First-principles data

Hf3Ti2W (Cmmm) by r2SCAN+SOC (remark: doubtful: the cell and its end members may not have kept one structure) -> energy of mixing ΔE_mix (reference states: Ti5W and Hf5W, both in space group Cmmm) 37.37 meV atom⁻¹